crystal & space group & method & result \\
\hline
orthorhombic Mg3Ir8B6 & Fmmm & r2SCAN meta-GGA & mean Bader basin volume (Mg) 6.1 Å³; mean Bader basin volume (Ir) 19.6 Å³; mean Bader basin volume (B) 7.4 Å³ \\
tetragonal MgRh2In & P4/mmm & r2SCAN meta-GGA & states at the Fermi level per eV per atom of its element (Rh 4d) 0.48; states at the Fermi level per eV per atom of its element (In 5s) 0.022; states at the Fermi level per eV per atom of its element (In 5p) 0.18 \\